Within r²SCAN ΔSCF on r²SCAN+rVV10 geometries, a surface Ta atom (bonded to 6 N; 4.1 Å below the surface's top heavy atom; one of 12 alike) of θ-TaN(0001), with a full layer of NH in the places of the next N (remark: its lab check passed, but had no case like this; an idealized termination; the slab is probably too thin, so it may be 0.4 eV off) is found to have a core-level Ta 4f7/2 binding-energy shift (relative to the substrate's own line) of -0.55 eV, an initial-state part of the Ta 4f7/2 shift (relative to the substrate's own line) of -0.43 eV and a final-state (screening) part of the Ta 4f7/2 shift (relative to the substrate's own line) of -0.12 eV.